According to r²SCAN, Sn2SiGe2 [R3m] (-1.2% biaxial strain in the (0001) plane) has an average volume per atom of 26.5 Å³/atom. According to optB88-vdW, the rubidium lithium cadmium fluoride Rb2LiCdF6 [Fm-3m] (+1% biaxial strain in the (001) plane) has an average volume per atom of 15.4 Å³/atom. According to CHGNet 0.3.0 (machine-learned potential), the copper cobalt aluminum oxide Cu2CoAlO4 [P-3m1] has an average volume per atom of 10.2 Å³/atom. At the PBEsol level, K3NbO2SeS [Cmc2_1] shows an average volume per atom of 27.8 Å³/atom.